DFT results

compound; symmetry; system; theory; calculated band gap [eV]
rhombohedral Ba6IrPt; #148; (11-20) facet, t_film = 11.4 Å; HSE06; 0.00
HgZn2SSe2; Cm; (010) surface, 8.0 Å film; r2SCAN+D4+SOC; 1.77
LiCaCoH6; -; (110) film, about 9 Å thick, with fluorine in place of the outermost hydrogen; PBEsol; 1.65
tetragonal YZrAs; #129; (100) facet, t_film = 8.1 Å; HSE06; 0.00
monoclinic BeMg2Te2Se; #8; -; HSE06; 2.47
trigonal Ag3Cu2; #164; -; PBEsol; 0.00
hexagonal Zr3Ti3GaBiSb; #174; -; PBEsol; 0.00
SnGe6Si; I-4; -; HSE12; 0.88
hexagonal La3Pt2CuIn3; #189; (10-10) facet, t_film = 13.3 Å; HISS; 0.00
In2Ga3N3As2; Cm; (010) surface, 5.4 Å film; HSE06; 1.45
IrPt8; I4/mmm; (001) surface, 5.8 Å film; HSE06; 0.00
Nb2Cu; -; (001) film, about 9 Å thick, with vanadium in place of the outermost niobium; HISS; 0.00
tetragonal MnNi2Zn; #139; -; PBEsol+DMFT; 0.00
tetragonal MnNi2Al3; #123; (110) facet, t_film = 4.0 Å; PBEsol; 0.00
orthorhombic Co3PdFe; #63; -; HSE06; 0.00
tetragonal SrPtGa3; #107; -; HSE06; 0.00